First-principles data

r2SCAN predicts that Mg_Na in K₂NaInBr₄ [P2/m, No. 10] (on 1 of 4 sublattice sites) has an a-axis lattice constant of 7.709 Å, a lattice constant b of 4.457 Å, a lattice constant c of 8.368 Å, a ⟨dNN⟩ (dopant site, 6-fold coordination) of 2.755 Å and a ΔV_atom/V_atom of -0.510 %. r2SCAN gives neutral V_Sr in Sr₂IrGaO₆ [C2/m, No. 12] (30 atoms/cell) (remark: doubtful) an average outward displacement of the defect's nearest neighbors of 0.070 Å and a maximum change in position of a host atom of 0.167 Å. r2SCAN gives the (11-20) MgPbF₆ surface [R-3, No. 148] (film thickness 10.6 Å) a calculated Eg^dir of 3.261 eV. PBEsol gives the (11-20) LaZrSbO₆ surface [P312, No. 149] (film thickness 10.8 Å) an ionization potential (IP) of 6.79 eV.